Fe<sub>6</sub>PtPd (P4/mmm) by EAM (force field) (remark: without LO-TO splitting) -> highest Γ-point phonon frequency 254 cm-1
WP2 (Pa-3) by TPSS (remark: doubtful: it includes the strain energy of another functional's geometry) -> structural energy difference relative to the C2/m form 802.4 meV atom⁻¹